Computed values

| formula | space group | case | method | remark | conduction-band effective mass [m0] |
|---|---|---|---|---|---|
| ordered Ge0.2Si0.8C | I-4m2, #119 | - | DFT (PBEsol) | doubtful | 0.30 |
| ordered Cs0.5K0.5PbI3 | P4/mmm, #123 | - | DFT (PBE) | - | 0.15 |
| La2S2Te | I4/mmm, #139 | at 4 GPa | DFT (PBE) | doubtful | 0.50 |
| GeSb2Se2Te2 | - | two-dimensional (2D) nanosheet, +1% uniaxial strain in its plane, at right angles to a shortest lattice vector | rVV10 | - | 0.10 |
| ordered Cs0.5K0.5PbBr3 | P4/mmm, #123 | - | DFT (PBEsol) | - | 0.20 |
| perovskite cadmium metastannate | - | - | DFT (PBE) | - | 0.14 |
| AlGaN2 | P3m1 | -1% uniaxial strain along [1-100] | DFT (PBE) | - | 0.23 |
| K6ZnS4 | P6_3mc, #186 | -0.75% uniaxial strain along [11-20] | DFT-LDA | - | 0.33 |
| Tl4Cl7 | R-3m | at 4 GPa | r2SCAN meta-GGA | - | 0.37 |
| ScAlO3 | Pm-3m | - | DFT (PBE) | - | 0.61 |
| CdSnMgO3 | Pmm2, #25 | - | DFT (PBE) | - | 0.40 |
| PNbS4 | Cm, #8 | - | PBE+D3(BJ) | - | 0.24 |